Formula  Space group  Case  experimental value  Method  Remark  Result
monoclinic BiSb5Se3Te6  Cm, No. 8  -  -  PBE+D3(BJ)  -  average interlayer distance d 9.804 angstrom
h-GaTe  -  ultrathin sheet, thickness of 3 layers  GaTe (C2/m): ionisation energy 4.95 eV  r²SCAN+D3(BJ)  -  valence band maximum below the vacuum level 4.92 eV
monoclinic NiP2SnSe6  C2, No. 5  ultrathin sheet, thickness of 2 layers  -  HSE03  -  maximum local spin moment 1.455 μ_B
cubic YCu2Er  Fm-3m, No. 225  (110) slab, slab thickness = 4.8 Å  -  PBEsol  -  surface energy σ 1.07 J m-2
triclinic HfW3O8  P1, No. 1  -  -  PBE  -  formation energy per atom -2.02 eV per atom
LiMg2  P-3m1  (10-10) surface, 5.5 Å film  -  PET-OMAD-S (machine-learned potential)  -  surface energy σ 0.60 J m-2
trigonal Pt3S2Se4  P-3m1, No. 164  Rh(Pt) defect (next to 6 Se), substituted fraction x = 1/12  -  r²SCAN+D3(BJ)-ATM  doubtful: it includes the strain energy of another functional's geometry  energy of substitution -0.41 eV
tetragonal Hg5Se4Te  I-4m2, No. 119  (100) slab, slab thickness = 4.4 Å  -  HSE06  -  electron affinity χ 3.91 eV
tetragonal Ca2MoWO8  I-4, No. 82  -  -  LDA  -  formation energy per atom -2.91 eV per atom
Cu3AgO2  R-3m  -  -  PBE  -  average volume per atom 14.7 Å³/atom
ScAl2InO6  R3  -  -  PBEsol  doubtful  direction-averaged hole mass mh (harmonic mean) 4.758 m_0
monoclinic Li2ZnSiGeO6  P2, No. 3  -  -  PBE  -  CBM effective mass 0.48 m_0